*SiCl3 → *SiCl2 + *Cl on NbSi2(10-12) (Si-terminated) was studied in rev-vdW-DF2 (remark: this method missed its lab check), where its E_a from the adsorbed reactant equals 0.12 eV.
Within optB88-vdW on rev-vdW-DF2 geometries, an ordered monolayer of the amine C8H19N (R-NH2 → RNH2*, R = octyl) on pristine (110) facet of W (4.72 molecules per nm², 1 per cell) (remark: not checked against measurements) is found to have an energy change per molecule on reaction of the gas with the uncoated surface (negative if energy is released) of -1.95 eV.